Simulation summary

According to ωB97M-V//ωB97X-D3(BJ), the gas-phase dissociation HfCl3(OiPr)⁻ → HfCl3 + OiPr⁻ (remark: not checked against measurements) has a fragmentation energy at 0 K of 4.35 eV. At the ωB97M-V//ωB97X-D3(BJ) level, the gas-phase dissociation Sn(OtBu)⁺ → Sn + OtBu⁺ (rearranged) (remark: not checked against measurements; an atom's spin-orbit lowering may be too small) shows a fragmentation energy at 0 K of 2.80 eV. According to ωB97M-V//ωB97X-D3(BJ), the gas-phase dissociation Zr(SiH3)(OMe)3⁺ → Zr(SiH3)(OMe)2⁺ + OCH3 (remark: not checked against measurements) has a fragmentation energy at 0 K of 3.46 eV. According to ωB97M-V//ωB97X-D3(BJ), the gas-phase dissociation Re(O)H⁻ → ReH + O⁻ (remark: not checked against measurements; includes a large, rough spin-orbit shift) has a fragmentation energy at 0 K of 6.07 eV. According to ωB97M-V//ωB97X-D3(BJ), the gas-phase dissociation GeHMeCl⁺ → GeHMe + Cl⁺ (remark: not checked against measurements) has a fragmentation energy at 0 K of 8.67 eV. According to ωB97M-V//ωB97X-D3(BJ), the gas-phase dissociation Ti(OiPr)⁺ → Ti + OiPr⁺ (rearranged) (remark: not checked against measurements; a ground state's spin is unsure) has a fragmentation energy at 0 K of 3.52 eV. According to ωB97M-V//ωB97X-D3(BJ), the gas-phase dissociation MoO2(Me-amd)2⁻ (rearranged) → MoO2(Me-amd) + Me-amd⁻ (Me-amd: N,N'-dimethylacetamidinato) (remark: not checked against measurements) has a fragmentation energy at 0 K of 2.03 eV. At the ωB97M-V//ωB97X-D3(BJ) level, the gas-phase dissociation P(vinyl)2⁺ → P(vinyl) + C2H3⁺ (remark: not checked against measurements) shows a fragmentation energy at 0 K of 4.30 eV. At the ωB97M-V//ωB97X-D3(BJ) level, the gas-phase dissociation ScMe2⁺ → ScMe⁺ + CH3 (remark: not checked against measurements) shows a fragmentation energy at 0 K of 2.65 eV. At the ωB97M-V//ωB97X-D3(BJ) level, the gas-phase dissociation ZnMe(NCO)⁺ → Zn(NCO)⁺ + CH3 (remark: not checked against measurements) shows a fragmentation energy at 0 K of 2.01 eV. At the ωB97M-V//ωB97X-D3(BJ) level, the gas-phase dissociation Ag(Me-amd)⁺ → Ag + Me-amd⁺ (rearranged) (Me-amd: N,N'-dimethylacetamidinato) (remark: not checked against measurements) shows a fragmentation energy at 0 K of 3.61 eV. At the ωB97M-V//ωB97X-D3(BJ) level, the gas-phase dissociation Ru(CO)3(NMe3)⁻ → Ru(CO)3⁻ + NMe3 (remark: not checked against measurements) shows a fragmentation energy at 0 K of 0.52 eV. At the ωB97M-V//ωB97X-D3(BJ) level, the gas-phase dissociation SiH3Cl⁺ → SiH3⁺ + Cl (remark: not checked against measurements) shows a fragmentation energy at 0 K of 1.47 eV. According to ωB97M-V//ωB97X-D3(BJ), the gas-phase dissociation AlH(NMe3)⁺ → AlH + NMe3⁺ (remark: not checked against measurements) has a fragmentation energy at 0 K of 2.12 eV. According to ωB97M-V//ωB97X-D3(BJ), gas-phase fragmentation of the RhCl2Br⁻ anion to Br⁻ and neutral RhCl2 (remark: not checked against measurements; a ground state's spin is unsure) has a fragmentation energy at 0 K of 2.41 eV. According to ωB97M-V//ωB97X-D3(BJ), removal of one neutral chlorine atom from gaseous RhClBr2⁻ to leave RhBr2⁻ (remark: not checked against measurements; a ground state's spin is unsure) has a fragmentation energy at 0 K of 2.76 eV. According to ωB97M-V//ωB97X-D3(BJ), the gas-phase dissociation IrCp(CO)(PH3)⁻ → IrCp(CO)⁻ + PH3 (remark: not checked against measurements; the ion is at best metastable; a dipole-bound anion wouldn't show in this basis) has a fragmentation energy at 0 K of 0.69 eV. According to ωB97M-V//ωB97X-D3(BJ), gas-phase PF3 elimination from Ir(PF3)2⁻ yielding Ir(PF3)⁻ (remark: not checked against measurements; a ground state's spin is unsure) has a fragmentation energy at 0 K of 3.08 eV. According to ωB97M-V//ωB97X-D3(BJ), the gas-phase dissociation MoO2(OMe)2⁺ → MoO2(OMe)⁺ + OCH3 (remark: not checked against measurements) has a fragmentation energy at 0 K of 2.54 eV. At the ωB97M-V//ωB97X-D3(BJ) level, the dissociation of gaseous GeF2I2⁺ into GeF2I and I⁺ (remark: not checked against measurements) shows a fragmentation energy at 0 K of 2.66 eV. According to ωB97M-V//ωB97X-D3(BJ), gas-phase fragmentation of the SiClBrI2⁻ anion to Br⁻ and neutral SiClI2 (remark: not checked against measurements) has a fragmentation energy at 0 K of 2.03 eV. At the ωB97M-V//ωB97X-D3(BJ) level, the gas-phase dissociation Ag(CNMe)⁻ (in loosely held pieces) → Ag⁻ + CNMe (CNMe: methyl isocyanide) (remark: not checked against measurements) shows a fragmentation energy at 0 K of 0.44 eV. According to ωB97M-V//ωB97X-D3(BJ), the gas-phase dissociation Zn(nBu)⁺ → Zn⁺ + nBu (remark: not checked against measurements) has a fragmentation energy at 0 K of 3.12 eV. At the ωB97M-V//ωB97X-D3(BJ) level, the gas-phase dissociation HfCp2Cl2⁺ → HfCp2Cl + Cl⁺ (remark: not checked against measurements) shows a fragmentation energy at 0 K of 9.22 eV.